First-principles data

free-standing monolayer 1H-MoS2 with one S vacancy in the upper face, at 2% biaxial tension, in a periodic sheet of 80 atoms
functional: r2SCAN+rVV10
highest filled level relative to the vacuum (upper face): -5.96 eV
lowest empty level relative to the vacuum (upper face): -4.96 eV